orthorhombic HfO2 in No. 29, H at an interstitial site, total magnetization (μB): 0 for q = +1, 1 for q = 0 by HSE06 (remark: one charge is never the lowest (negative U); from an extrapolated curve; such barriers missed their lab check, and real ones can be far lower) => classical activation energy for electron capture at charge +1, from the CC diagram 0.10 eV, Marcus barrier for electron capture in charge state +1 0.12 eV, Eb,p (classical, CC diagram, q = 0 before capture) 2.05 eV